r²SCAN+rVV10 predicts that Cs2PaCl6 in P-3m1, trigonal has a nearest-neighbour Pa–Cl distance of 2.64 angstrom and a nearest-neighbour Cs–Cl distance of 3.62 angstrom. r²SCAN predicts that Zr2(AsO4)2(SO4) in Cc has an effective electron mass at 4° to the c direction of 6.3 m0, an electron effective mass along the b axis of 9.1 m0 and a me* at 4° from the (100) plane normal of 15 m0. r²SCAN shifted to the HSE06 gap predicts that LaOBr in P4/nmm, tetragonal has a lowest photon energy with direct absorption coefficient α_dir ≥ 1 μm⁻¹ of 5.95 eV, a calculated blueshift of the absorption onset from the bandgap of 0.65 eV, a lowest photon energy with direct absorption coefficient α_dir ≥ 10 μm⁻¹ of 6.23 eV, an α at 589 nm (direct transitions only) of 0.00 per μm and a theoretical maximum power conversion efficiency of a 0.5 μm thick solar cell from direct absorption of 0.0 %. r²SCAN+rVV10 predicts that SrYNiTe3 in C2/m, monoclinic has a N_4d(EF) of Sr in states/(eV·Sr atom) of 0.036, a N_4d(EF) of Y in states/(eV·Y atom) of 0.14, a N_3d(EF) of Ni in states/(eV·Ni atom) of 1.04, a N_5s(EF) of Te in states/(eV·Te atom) of 0.003 and a N_5p(EF) of Te in states/(eV·Te atom) of 0.10. r²SCAN predicts that PdAu7 in Fm-3m, cubic has a N(EF) including spin-orbit coupling of 0.30 per eV per atom. r²SCAN+U predicts that K2Fe(PO4)2 in P-3, trigonal has a cell volume per atom of 14.9 Å3/atom. HSE predicts that C12H9ClMnN8 in P-1, triclinic has a calculated band gap of 2.20 eV. r²SCAN predicts that ZnGa4Al in C2/c, monoclinic has a nearest-neighbour Zn–Ga distance of 2.67 angstrom, a shortest Ga–Ga bond length of 2.68 angstrom and a nearest-neighbour Ga–Al distance of 2.71 angstrom. r²SCAN gives RhIr2Pt in R3m a Re(ε) at 633 nm of -29 and an ε″(633 nm) of 32. r²SCAN predicts that Co3Al4 in R-3m, rhombohedral has a d(log moment)/d(log volume) of 1.69 and a bulk modulus under hydrostatic loading of 147 GPa. r²SCAN gives CsCl-type LaHg an optical reflectivity R at 450 nm of 52 %, an optical reflectivity R at 550 nm of 70 %, an optical reflectivity R at 633 nm of 62 % and an optical reflectivity R at 650 nm of 61 %. r²SCAN gives Ti5NbFe6 in Immm, orthorhombic a 3d-projected electron count per Ti site in the occupied bands of 2.9, an occupied Ti 3d band center relative to the Fermi level of -1.96 eV, a 4d-projected electron count per Nb site in the occupied bands of 4.4, an occupied Nb 4d band center relative to the Fermi level of -2.71 eV, a 3d-projected electron count per Fe site in the occupied bands of 6.9 and an occupied Fe 3d band center relative to the Fermi level of -2.11 eV. r²SCAN gives AuAsO4 in C2/c, monoclinic an electron band mass of 4.00 m0. r²SCAN gives YRuIr2B in P4/mmm, tetragonal a N_4d(EF) of Y in states/(eV·Y atom) of 0.054, a N_4d(EF) of Ru in states/(eV·Ru atom) of 0.65, a N_5d(EF) of Ir in states/(eV·Ir atom) of 0.37 and a N_2p(EF) of B in states/(eV·B atom) of 0.020. r²SCAN+rVV10 predicts that K2UTiSe4 in P2/m, monoclinic has an electron effective mass along the b axis of 0.71 m0, an electron m* at 6° relative to the a axis of 1.3 m0 and a me* at 6° from the ab-plane normal of 4.2 m0. HSE predicts that Ra2PBr in R-3m, rhombohedral has a calculated band gap of 1.93 eV.